1. HBr on hydroxylated rutile SnO2 (110) with 4.7 on-top OH and 4.7 bridging OH groups per nm², adsorbed without dissociation, 0.78/nm²: r2SCAN+rVV10 (remark: not checked against measurements; depends on the slab's thickness; at best metastable, as a reacted form is lower in r2SCAN+rVV10) E_ads (negative for stable adsorption) -0.31 eV
2. NH2 on 1 ML CH3-capped Si(111) (one CH3 atop each top Si), adsorbed without dissociation, 0.87/nm²: ωB97M-V//r2SCAN+rVV10 (remark: not checked against measurements; at best metastable, as a reacted form is lower in r2SCAN+rVV10; a bond of the surface opens) E_ads (negative for stable adsorption) -0.32 eV
3. otherwise bare AlN(10-10) slab with adsorbed InMe3, adsorbed without dissociation, 1.08/nm²: HSE06-D3//r2SCAN+rVV10 (remark: not checked against measurements; partly dissociated, with a bond stretched by over 18%; at best metastable, as a reacted form is lower in r2SCAN+rVV10) E_ads (negative for stable adsorption) -2.71 eV
4. HI precursor or reactant on an unpassivated α-Al2O3(0001) surface, adsorbed without dissociation, 0.73/nm²: r2SCAN+rVV10 (remark: not checked against measurements; at best metastable, as a reacted form is lower in r2SCAN+rVV10) E_ads (negative for stable adsorption) -0.56 eV